Computed values

According to r2SCAN meta-GGA, SrCu2GeSi in I4mm has an interband contribution to ε2 at 3 eV of 13 and an interband contribution to ε2 at 5 eV of 8.0.
At the r²SCAN+rVV10 level, Cs2SrInSb2 in Ibam shows an interband contribution to ε2 at 0.5 eV of 0.24, an interband contribution to ε2 at 0.75 eV of 0.44, an interband contribution to ε2 at 1 eV of 4.1, an interband contribution to ε2 at 1.25 eV of 7.1, an interband contribution to ε2 at 1.5 eV of 4.5 and an interband contribution to ε2 at 2 eV of 8.1.
According to r2SCAN meta-GGA, Mg5Ag4Sn in #123 has an interband contribution to ε2 at 0.5 eV of 92, an interband contribution to ε2 at 0.75 eV of 75, an interband contribution to ε2 at 1 eV of 45, an interband contribution to ε2 at 1.25 eV of 21, an interband contribution to ε2 at 1.5 eV of 20 and an interband contribution to ε2 at 2 eV of 14.
At the r2SCAN meta-GGA level, A15 Cr3Ge shows an interband contribution to ε2 at 3 eV of 20 and an interband contribution to ε2 at 5 eV of 10.
At the r2SCAN meta-GGA level, Zr3RhPt2Zn3 in #189 shows an interband contribution to ε2 at 3 eV of 16 and an interband contribution to ε2 at 5 eV of 9.9.
At the r2SCAN meta-GGA level, ScCu4Ga2 in #166 shows an interband contribution to ε2 at 3 eV of 8.8 and an interband contribution to ε2 at 5 eV of 8.4.
According to r2SCAN meta-GGA, Mg3Zn2Al in #227 has an interband contribution to ε2 at 0.5 eV of 193, an interband contribution to ε2 at 0.75 eV of 95, an interband contribution to ε2 at 1 eV of 69, an interband contribution to ε2 at 1.25 eV of 55, an interband contribution to ε2 at 1.5 eV of 45 and an interband contribution to ε2 at 2 eV of 25.
At the r2SCAN meta-GGA level, VFe4Pd in #216 shows an interband contribution to ε2 at 3 eV of 17 and an interband contribution to ε2 at 5 eV of 7.5.